Calculated properties

crystal	space group	case	functional	result
La₄S₅O	Cm, no. 8	-1.2% biaxial strain in the (001) plane	GGA-PBE	energy relative to the unstrained cell 1.929 meV/atom; mean in-plane stress, positive in tension -1.001 GPa
2H-indium monoarsenide	-	-2% uniaxial strain along [1-100]	GFN1-xTB (tight binding)	energy relative to the unstrained cell 1.517 meV/atom; uniaxial stress, positive in tension -0.861 GPa